Computed values

Compound, Space group, System, Method, Remark, Result
Pd3Fe7, C2/m, no spin, r2SCAN+rVV10, -, density of states within about 0.4 eV of the Fermi level 1.744 states/eV per atom
La2NiGa10 intermetallic, "I4/mmm, no. 139", +2% biaxial strain in the (100) plane, DFT (r2SCAN), -, "density of states within about 0.4 eV of the Fermi level 0.247 states/eV per atom; mean in-plane stress, positive in tension 2.274 GPa"
ZrCoSi, Pnma, -, hybrid DFT (HSE06), -, density of states within about 0.4 eV of the Fermi level 0.462 states/eV per atom
Pt4Ni5 intermetallic, "C2/m, no. 12", spins ferromagnetic, DFT (r2SCAN), -, density of states within about 0.4 eV of the Fermi level 1.074 states/eV per atom; spin polarisation near the Fermi level -62.27 %; largest spin moment on one atom 0.904 μB
Fe6TiGe4Si2, "P6/mmm, no. 191", -, DFT-PBEsol, doubtful, density of states within about 0.4 eV of the Fermi level 0.935 states/eV per atom; largest spin moment on one atom 1.407 μB
Ge2BiO3, "C2/m, no. 12", -, TPSS, -, density of states within about 0.4 eV of the Fermi level 0.193 states/eV per atom
Ca3Au2Zn2Sb4, P-3m1, -, WC, -, density of states within about 0.4 eV of the Fermi level 0.140 states/eV per atom
PtFe6Ni7 intermetallic, "P4/mmm, no. 123", -, DFT-PBEsol, "doubtful: the average over energy may be far from the value at the Fermi level itself, and can even change the other way", density of states within about 0.4 eV of the Fermi level 0.926 states/eV per atom
V11Co intermetallic, "Immm, no. 71", -, DFT (LDA), -, density of states within about 0.4 eV of the Fermi level 1.290 states/eV per atom
In3AuAl2Sb6, Pmm2, -, DFT-PBEsol, -, density of states within about 0.4 eV of the Fermi level 0.357 states/eV per atom
Mo3TiSe5Te3, "Cm, no. 8", -, r2SCAN+D3(BJ), -, density of states within about 0.4 eV of the Fermi level 0.365 states/eV per atom
Pd6AgAuZn4 intermetallic, "I4/mmm, no. 139", -, BEEF-vdW, -, density of states within about 0.4 eV of the Fermi level 0.241 states/eV per atom